DFT results

| Crystal | Case | Method | Remark | Result |
|---|---|---|---|---|
| MoF6 on the clean Ta-terminated (0001) surface of θ-TaN | not dissociated, surface concentration 1.12E14 cm-2 | vdW-DF2 | the same calculation in r2SCAN+rVV10 missed its lab check; partly dissociated, with a bond stretched by over 18%; the surface is metastable, as it has a lower form; at best metastable, as a reacted form is lower in r2SCAN+rVV10 | E_ad (negative values indicate attraction to the surface) -3.71 eV |
| Hf(OtBu)4 adsorbed on β-Si3N4(0001) with 6.0 F and 6.0 NH per nm² | not dissociated, surface concentration 0.67E14 cm-2 | ωB97M-V//r²SCAN+rVV10 | not checked against measurements | E_ad (negative values indicate attraction to the surface) -0.92 eV |
| atomic N adsorbed on fluorinated monoclinic HfO2(001), with 7.6 bridging F per nm² | coverage 0.95 per nm² | r²SCAN+rVV10 | not checked against measurements; one of several forms of this termination; the surface is metastable, as it has a lower form; a bond of the surface opens | E_ad (negative values indicate attraction to the surface) -1.55 eV; adsorption energy relative to ½ N2 3.25 eV |
| TiI4 on α-cristobalite SiO2(101) with 2.4 trimethylsiloxy and 2.4 OH groups per nm² | not dissociated, surface concentration 0.61E14 cm-2 | rev-vdW-DF2//r²SCAN+rVV10 | not checked against measurements; distant slab atoms move, so it may depend on the cell's size; one of several forms of this termination | E_ad (negative values indicate attraction to the surface) -0.46 eV |
| (CH3)3CNH2 adsorbed on Ru(0001) precovered with 2.5 acac per nm² | 1.59 nm² cell, acac: acetylacetonate | rev-vdW-DF2 | this method missed its lab check on clean surfaces | adsorption energy, with more negative values meaning stronger binding -0.91 eV |
| AlMe2Cl adsorbed on graphite(0001) | coverage 0.77 per nm², intact | RPA@PBEsol//r²SCAN+rVV10 | not checked against measurements; counts from the monomer, though the vapour can be largely dimers | E_ad (negative values indicate attraction to the surface) -0.45 eV |
| (2,4-dimethylpentadienyl)(ethylcyclopentadienyl)ruthenium adsorbed on hydroxylated α-Al2O3(0001), with 15.3 bridging OH per nm² | coverage 0.73 per nm², intact | r²SCAN+rVV10 | not checked against measurements | E_ad (negative values indicate attraction to the surface) -1.06 eV |
| Al(CH3CH(CH2)CH3)2(acac) adsorbed on Al/Sc-terminated Al3Sc(111) | acac: acetylacetonate | rev-vdW-DF2 | this method missed its lab check | adsorption energy, with more negative values meaning stronger binding -1.61 eV; energy of formation from Al(s), CH4(g), H2O(g) and H2(g) 6.93 eV |
| trisilylamine adsorbed on bare CoSi2(111), ending in a Si-Co-Si trilayer | not dissociated, surface concentration 0.91E14 cm-2 | rev-vdW-DF2 | not checked against measurements; at best metastable, as a reacted form is lower in r2SCAN+rVV10 | E_ad (negative values indicate attraction to the surface) -0.54 eV |
| AlMe3 adsorbed on bare α-MoO3(010) | coverage 0.77 per nm², intact | RPBE-D3//r²SCAN+rVV10 | not checked against measurements; the gap nearly closes, so it's sensitive to the cell and method; counts from the monomer, though the vapour can be largely dimers; at best metastable, as a reacted form is lower in r2SCAN+rVV10 | E_ad (negative values indicate attraction to the surface) -0.71 eV |
| SiCl4 adsorbate on a clean TiSi2(001) substrate (C54 phase) | not dissociated, surface concentration 0.64E14 cm-2 | optB88-vdW | not checked against measurements; the thin slab distorts; the surface is metastable, as it has a lower form; at best metastable, as a reacted form is lower in r2SCAN+rVV10 | E_ad (negative values indicate attraction to the surface) -0.80 eV |
| N2 adspecies on the Si termination of TaSi2(10-12) | - | RPBE//rev-vdW-DF2 | the same calculation in rev-vdW-DF2 missed its lab check | adsorption energy, with more negative values meaning stronger binding 0.02 eV; E_form using NH3 gas and H2 gas as references 1.63 eV |